Ti₅AlSb₂ (I4/mcm, tetragonal); r2SCAN; density 5.95 g cm⁻³; formation energy with respect to competing phases -33 meV/atom; crystal binding energy relative to isolated atoms 4.58 eV per atom; DOS at the Fermi level 0.69 per eV per atom